Simulation summary

## Mo(110) (clean surface), reaction [O]* + MoCl5 → Cl* + [O]MoCl4 at a full inhibitor layer of butanoic acid (bound by nPrCOOH → C4H7O* + O* + ½ H2; 3.9 per nm²), in-plane cell area 1.54 nm²
r2SCAN+rVV10 results
remark: not checked against measurements; the adsorbed precursor is ionized, so this holds only at about one per cell
activation barrier (from the adsorbed state): 0.61 eV

## O-transfer step from adsorbed IrO(CH2CHCHCH2) to the Ir(111) surface, IrO(CH2CHCHCH2)* → Ir(CH2CHCHCH2)* + O*
r2SCAN+rVV10//rev-vdW-DF2 results
remark: the same calculation in rev-vdW-DF2 missed its lab check
activation barrier from the adsorbed reactant: 0.56 eV

## amorphous Si3N4 slab terminated by F (4.3 per nm²) and NH (4.3 per nm²), reaction N-H* + HfCp(NMe2)3 → N-Hf(C5H5)(NMe2)2* + HNMe2 (HfCp(NMe2)3 = (cyclopentadienyl)tris(dimethylamido)hafnium), lateral cell area 1.16 nm², under 10 Pa of gas
transition-state theory on optB88-vdW//r2SCAN+rVV10 results
remark: r2SCAN+rVV10 missed its lab check on sticking probabilities; crowded by its periodic images; its edge-sharing tetrahedra may be unusually reactive; one patch of a glass that a learned potential made; other bonds change too; the slab has a lower form
log10 of the reverse rate constant in s⁻¹ (250 °C): 4.3
log10 of the reaction probability per collision (250 °C): -5.4

## reaction Al(acac)Cl* → AlCl* + acac* on Al-terminated θ-CuAl2(001), acac: acetylacetonate
rev-vdW-DF2 results
remark: this method puts whole depositions too far uphill; the surface itself rearranges
reaction energy (each species adsorbed separately): 0.61 eV

## scission of CH2NH* into CHNH* and H* on the (100) face of the δ phase of Ni2Si terminated by Ni (axes b < a < c)
harmonic transition-state theory on rev-vdW-DF2 results
remark: this method missed its lab check on barriers
log10 of the forward rate constant in s⁻¹ (200 °C): 9.5
log10 of the forward rate constant in s⁻¹ (300 °C): 10.2
log10 of the forward rate constant in s⁻¹ (400 °C): 10.6
log10 of the backward rate constant in s⁻¹ (300 °C, per site at unit coverages): 9.4
log10 of the reaction probability per collision from the gas (300 °C): 0.0

## chlorine-passivated (2×1) reconstruction of the silicon (001) surface, outside the reaction site, reaction AsH3(g) → AsH2* + H* (dissociative adsorption) at the two atoms of one dimer (bare Si and bare Si), in-plane supercell area 2.36 nm²
HSE06-D3(BJ)//r2SCAN+rVV10 with a ωB97M-V cluster correction results
remark: not checked against measurements
adsorption energy before reaction (negative if bound): -1.27 eV
reaction energy (from the separated reactants to the product): -2.74 eV

## otherwise clean GaN(10-10) surface, reaction C2H5* + H* → C2H6(g) (recombinative desorption) at two bonded surface atoms (Ga-C2H5 and N-H), in-plane supercell area 1.32 nm²
transition-state theory on ωB97M-V//r2SCAN+rVV10 results
remark: r2SCAN+rVV10 missed its lab check on barriers
log10 of the rate constant of crossing the barrier in s⁻¹ (700 °C): 0.5
log10 of the rate constant of crossing the barrier in s⁻¹ (900 °C): 2.7
log10 of the rate constant of crossing the barrier in s⁻¹ (1100 °C): 4.3

## an O dangling bond (backed by two Al) with added H near the interface of amorphous Al2O3 on monolayer MoS2, 1.8 Å into the amorphous Al2O3 from interface 1
r2SCAN+rVV10 results
remark: one site in one model; a lower structure may be missing; not checked against measurements
binding energy (positive if bound) relative to interstitial H 6.5 Å into the amorphous Al2O3 (Fermi level at the VBM of monolayer MoS2): 1.19 eV
binding energy (positive if bound) relative to interstitial H 6.5 Å into the amorphous Al2O3 (Fermi level at mid-gap of monolayer MoS2): 1.19 eV
binding energy (positive if bound) relative to interstitial H 6.5 Å into the amorphous Al2O3 (Fermi level at the CBM of monolayer MoS2): 1.19 eV

## amorphous In-Ga-Zn oxide (In:Ga:Zn = 3:1:1), In atom (neighbours O at 2.07, 2.10, 2.14, 2.18, 2.19 and 2.29 Å; nearest metal Ga at 3.06 Å), defect-free, quenched sample 1
LAK ΔSCF on r2SCAN geometries results
remark: not checked against measurements; a learned potential made the glass
core-level In 3d binding-energy shift (relative to its element's mean in the defect-free film): -0.38 eV

## wurtzite ZnO doped with 4.17% Sr on the cation sites, fully relaxed Zn46Sr2O48 supercell, one special quasi-random structure
r2SCAN+rVV10 results
remark: not checked against measurements
electromechanical coupling kt²: 9.5 %

## gas-phase reaction InCl2(NHEt) → InHCl2 + HN=CHMe
CCSD(T)//PBE0-D3(BJ) results
remark: not checked against measurements
activation enthalpy at 298 K (one step): 149.5 kJ/mol

## 4H-SiC (space group P63mc), Ti on Si's site, 4H polytype, quasi-cubic (k) Si site, neutral, 1e20 defects/cm³, averaged over directions
HSE06 (partly with r2SCAN force constants) + T-matrix and Boltzmann transport results
remark: the same calculation in r2SCAN missed its lab check; from a small supercell, whose images affect the defect strongly
lattice thermal conductivity at 200 K: 440 W/(m K)
lattice thermal conductivity at 400 K: 180 W/(m K)
lattice thermal conductivity at 600 K: 119 W/(m K)

## WSi2 (space group I4/mmm), titanium hopping between interstitial positions
optB86b-vdW on r2SCAN geometries results
remark: not checked against measurements; may not be converged with the cell's size
solution energy at the highest saddle (against bulk Ti): 7.21 eV

## Zn2SnO4 (space group P4_122), gallium on the zinc site, 4a site, CN = 6 (O), d_avg = 2.13 Å
r2SCAN with HSE06 band edges + a hydrogenic model with r2SCAN's band mass results
remark: the host's gap may be too narrow; this method missed its lab check
transition level above valence band (+1/0): 3.24 eV
transition level below conduction band (+1/0): 0.03 eV

## HfO2 (polar orthorhombic Pca2₁) doped with In on 6.25% of the cation sublattice and charge-balanced by vacancies on 1.56% of O sites, (001) layer biaxially strained by +2%, one Hf30In2O63 quasirandom cell, no configurational averaging
r2SCAN+rVV10 results
remark: not checked against measurements
lattice constant a: 5.337 Å
lattice constant b: 5.129 Å
lattice constant c: 5.004 Å

## freestanding HfO2 membrane with (100) faces and 6 cation layers, derived from the antipolar orthorhombic Pbca polymorph, indexed using lattice parameters 10.0, 5.2 and 5.0 Å, applied biaxial strain of -3%, nothing adsorbed
one-shot HSE06 on r2SCAN+rVV10 orbitals and geometries results
remark: this method missed its lab check; it may have no barrier to the lower form; only metastable; the k-mesh can miss a band edge
ionisation energy (from the bulk band edge, mean of both faces): 9.02 eV

## the Σ83 (119)[1-10] symmetric tilt grain boundary in fluorite NiSi2
PBEsol + Landauer transport results
remark: the same calculation in r2SCAN missed its lab check on pure metals' clean boundaries
specific resistance: 3.55 fΩ m²
mean electron reflection probability: 66.2 %
Landauer conductance per area: 0.1863 ×10¹⁵ S/m²

## NiAs-type ScTe (space group P63/mmc), r2SCAN structure
LAK + Boltzmann transport with a constant relaxation time results
remark: the same calculation in r2SCAN missed its lab check on Hall coefficients for a constant mean free path; without dispersion, so weakly bound layers or chains may lie too far apart; so anisotropic that a polycrystal's value can lie far from the mean
ordinary weak-field Hall coefficient at 295 K (negative if electron-like) (field along a): -1.57 ×10⁻¹⁰ m³/C
ordinary weak-field Hall coefficient at 295 K (negative if electron-like) (field along c): 8.73 ×10⁻¹⁰ m³/C
ordinary weak-field Hall coefficient at 295 K (negative if electron-like) (averaged over directions): 1.86 ×10⁻¹⁰ m³/C

## O-O dimer formed by self-trapped holes (peroxide, defect charge +2) in a-InGaZnO4 prepared at a cooling rate of 270 K/ps, on atoms within a few Å of an O site at the top of the valence band, originally bonded to Zn at 1.95 Å, In at 2.10 Å, Ga at 2.12 Å, Ga at 2.13 Å
DD-PBE0 results
remark: a learned potential made the glass; not checked against measurements, and a related check on crystals missed; one site in one model; includes a lasting rearrangement of the glass
transition level below conduction band (+2/0): 2.12 eV
transition level above valence band (+2/0): 1.32 eV

## P6₃mc phase of ZnO with 1.39% of its zinc atoms replaced by germanium (5.9×10²⁰ cm⁻³), periodically repeated neutral dopants, lattice constants fixed at the undoped r2SCAN values, no SOC
r2SCAN results
remark: the same calculation in HSE06 missed its lab check
calculated change in the band gap on doping (between the host-like band edges): -0.096 eV

## Si–La pair (neutral atoms, isolated), lowest unrestricted SCF solution located
scalar-relativistic r2SCAN results
expectation value of S² (0.25 Å apart): 4.75
expectation value of S² (0.3 Å apart): 4.75
expectation value of S² (0.35 Å apart): 0.77
expectation value of S² (0.4 Å apart): 0.76
expectation value of S² (0.45 Å apart): 3.76
expectation value of S² (0.5 Å apart): 3.76

## sapphire (Al2O3), carbon-gallium pair (C_Al–Ga_Al), q = +1, point group C1
PBEsol at r2SCAN's lattice results
mean distance from C to 3 O neighbours (for the defect's C): 1.301 Å

## free-standing (-111) slab of monoclinic (P21/c) Hf0.5Zr0.5O2 with 5 cation layers, Hf/Zr alternating plane by plane, ε_xx = ε_yy = -3%, unpassivated
r2SCAN+rVV10 results
remark: not checked against measurements
mean cation Bader charge in cation layer 1 (counted from the face with the higher vacuum level): 2.62 e
mean cation Bader charge in cation layer 2 (counted from the face with the higher vacuum level): 2.65 e
mean cation Bader charge in cation layer 3 (counted from the face with the higher vacuum level): 2.65 e
mean cation Bader charge in cation layer 4 (counted from the face with the higher vacuum level): 2.65 e
mean cation Bader charge in cation layer 5 (counted from the face with the higher vacuum level): 2.62 e

## Pb2ZrTiO6 (space group R3m), interstitial Ta
r2SCAN with HSE06 band edges results
remark: a lower state may be missing; the guest may have taken a host atom's site; spin-orbit coupling matters here, and is left out; less sure for a partly filled d or f shell; an unsure finite-size correction; the host's gap is unsure
transition level above valence band (+5/+4): 2.44 eV
transition level below conduction band (+5/+4): 1.44 eV